Computed values

Si20H46N2O2Zn2 (P-1) | SevenNet-l3i5+D3(BJ) (machine-learned potential) (remark: doubtful: it relaxed to a cell whose proportions differ from the given one's by over 8%) | polycrystalline shear modulus in the Voigt-Reuss-Hill approximation: 4.20 GPa | Hill-averaged Young's modulus: 11.09 GPa | isotropic Poisson ratio (VRH): 0.320